| Formula | Symmetry | Method | Result |
|---|---|---|---|
| Mn₃C | #63 | r2SCAN + SOC | spin magnetization μ₀M 0.62 T |
| Mn₅OF₁₁ | #1 | r2SCAN+U | depth of the other spin channel's band edge below the valence band maximum 2.42 eV; energy separation between the spin-up and spin-down conduction band minima 2.28 eV |